First-principles data

Sc3AlN4 (P4/mmm) was studied in GGA-PBE (remark: doubtful: the gap is so narrow that the bands may be crossed or inverted), where its calculated band gap Eg equals 0.1 eV.